PET-OMAD-S (machine-learned potential) gives Bi1 Nb1 Ti1 V1 (I4/mmm) ((100)-plane biaxial strain: +1%) a lowest optical phonon at the zone centre (negative if imaginary) of 57.76 cm⁻¹.
MN12-SX gives C1 Mo2 Si2 (P63/mmc) a density of states within about 0.2 eV of the Fermi level of 0.360 states/eV per atom.
PBEsol gives Ag1 Al3 Ti2 (Cmmm) a volume of 15.8 Å³/atom.
PBEsol gives CuAu5 (Cmmm) a lowest optical phonon at the zone centre (negative if imaginary) of 65.76 cm⁻¹.
HSE06 predicts that Bi1 K1 Li2 (Pmmn) has a volume of 29.1 Å³/atom.
EAM (force field) gives Mo3 Ti1 (Immm) a volume of 16.0 Å³/atom.
HISS gives B4 Co6 Gd1 La1 (P6/mmm) (remark: doubtful) a volume of 11.1 Å³/atom.
HSEsol gives Bi2 Ni1 (C2/m) a calculated band gap of 0.00 eV.
r²SCAN gives Al3 Ru1 (C2/c) a volume of 14.9 Å³/atom.
mBEEF predicts that YScF6 (Fm-3m) has a volume of 18.7 Å³/atom.
PBEsol predicts that NaBaAgSnS4 (I-4) (at 2 GPa) has a lowest optical phonon at the zone centre (negative if imaginary) of 35.90 cm⁻¹, a mean electronic relative permittivity of 6.255, a long-wavelength refractive index (mean over directions) of 2.501 and a birefringence (extraordinary less ordinary index) of -0.154.
SevenNet-l3i5 (machine-learned potential) gives Bi1 Cs2 F5 O1 (I4mm) a volume of 24.2 Å³/atom.
r2SCAN+D3(BJ) predicts that Ca1 Cd1 O6 Sn2 (Imm2) has a volume of 12.3 Å³/atom.
LDA gives Hg2PI2 (P-1) a hole mass (harmonic mean over directions) of 0.793 m_e.
sX-LDA predicts that Br1 Cl1 O4 Pb2 Sb2 (Amm2) (uniaxial [001] strain of +0.8%) has a calculated band gap of 2.56 eV.
HISS predicts that Nb5 W3 (R32) has a calculated band gap of 0.00 eV.
PBEsol+SOC predicts that inverse Heusler Fe2CoSi (F-43m) (+0.75% biaxial strain in the (001) plane) has a density of states within about 0.2 eV of the Fermi level of 0.436 states/eV per atom, a largest spin moment on one atom of 2.604 μB and a largest orbital moment on one atom, in size of 0.048 μB.
optB86b-vdW gives ordered Al0.75In0.25Te (I-42m) (remark: doubtful: it includes the strain energy of another functional's geometry) a formation energy of -0.12 eV/atom.
PBEsol gives Rh1 Ta1 (P21/m) a calculated band gap of 0.00 eV. Experiment gives Rh1 Ta1 (phase not stated) a band gap of 0 eV (a metal, no gap).
r²SCAN gives Ge3 Lu4 O14 Si1 (R-3m) a mean electronic relative permittivity of 4.030, a long-wavelength refractive index (mean over directions) of 2.007 and a birefringence (extraordinary less ordinary index) of 0.016.
MACE-MPA-0 (machine-learned potential) gives Br6 Ca1 Cs2 Sr1 (Fm-3m) a bulk modulus of 19 GPa.
HSE06 predicts that In1 Ir1 Rh1 Ti1 (I-4m2) ((001)-plane biaxial strain: -0.5%) has a calculated band gap of 0.00 eV.
r2SCAN+D3(BJ)-ATM predicts that Al1 H3 Rb3 Sb3 Sc2 (R3) has a static dielectric constant of 9.4.
PBEsol gives LiCu2BiS4 (I-42m) a transverse speed of sound in a polycrystal of 1.761 km/s and an elastic Debye temperature of 216.7 K.
PET-MAD-S 1.6 (machine-learned potential) predicts that ordered Ba0.75Ca0.25 (P4/mmm) has a volume of 57.8 Å³/atom.
BEEF-vdW gives Ca3 Cu1 Sr1 (Pm-3m) a lowest optical phonon at the zone centre (negative if imaginary) of 50.57 cm⁻¹.
r2SCAN+D4 predicts that isokite (CaMgPO4F) has a calculated smallest direct gap of 6.593 eV.
HSE06+D3(BJ) predicts that Bi1 In1 S6 Sb2 (Cm) (at a pressure of 4 GPa) has a lowest optical phonon at the zone centre (negative if imaginary) of 60.74 cm⁻¹.
r2SCAN+SOC predicts that ZrTa2C (Cmmm) has a volume of 16.3 Å³/atom.
PET-OMat-S (machine-learned potential) predicts that Ba1 Bi1 Ca1 Sn1 (Pmmm) has a highest zone-centre vibration of the computed cell of 152.8 cm⁻¹.
SevenNet-l3i5 (machine-learned potential) gives Ba1 Ga1 Ir1 Ti1 (F-43m) a volume of 19.0 Å³/atom.
AK13 gives CuGa3P2S2 (P-4m2) (on the lattice of CuIn3P2S2) a calculated band gap of 0.27 eV.